First-principles data

Within DD-PBE0 on HSE06 geometries, a complex of a silicon-on-zirconium substitution and a carbon-on-oxygen substitution in monoclinic ZrO₂ (space group No. 14) (charge -1, spin 1/2, on the O site with 4 Zr at a mean 2.21 Å, about C1 symmetry, nucleus: Zr with 6 O at 2.04 to 2.30 Å and 1 C at 2.38 Å, 2.38 Å from the atom with the most spin) (remark: this charge is never the stable one; the isotropic part is numerically unsure by about 3 MHz; the isotropic part lacks core polarization) is found to have an a_iso(⁹¹Zr) of -60.2 MHz.

Al on Zr's site next to interstitial H in HfZrO4 (space group Pc) (polar orthorhombic phase, Hf and Zr in alternate (001) planes, charge -1, spin 1/2, about C1 symmetry, nucleus: Zr with 7 O at 2.06 to 2.28 Å, 3.47 Å from the atom with the most spin) was studied in r²SCAN on HSE06 geometries (remark: hardly checked against measurements for such a metal; this charge is never the stable one; much of the isotropic part may be the PAW potential's error; the isotropic part is numerically unsure by about 3 MHz; the orbital term is left out, and may be large; the isotropic part lacks core polarization; in a test radical the isotropic part was over 25% off the all-electron value), where its a_iso(⁹¹Zr) equals 13.0 MHz.